DFT results

| compound | space group | functional | result |
|---|---|---|---|
| cotunnite-type stannous chloride | Pnma | r2SCAN+rVV10 | Sn 5s orbital occupancy per atom 1.9; Sn 5s-band center vs. VBM (occupied states) -4.30 eV; Sn 5p orbital occupancy per atom 1.3; Cl 3p orbital occupancy per atom 5.4; Cl 3p-band center vs. VBM (occupied states) -2.38 eV |
| monoclinic PuPb2KBr8 | P2/m | r2SCAN+U | nearest-neighbour Pu–Br distance 2.89 Å; nearest-neighbour Pb–Br distance 2.95 Å; nearest-neighbour K–Br distance 3.22 Å |